1. CsYHgSe₃ [Cmcm]: r²SCAN net spin moment 0.0 μB/atom
2. 1T-vanadium(II) bromide: r²SCAN ΔH_f -1.3 eV per atom; vs observed: formation enthalpy -83 kcal/mol (CdI2 type, 298 K)
3. Na2GaAlTe4 [I-42m]: HSE calculated minimum vertical gap between the valence and conduction bands 1.51 eV
4. CaCu₂ [Imma]: r²SCAN ΔH_f -0.1 eV per atom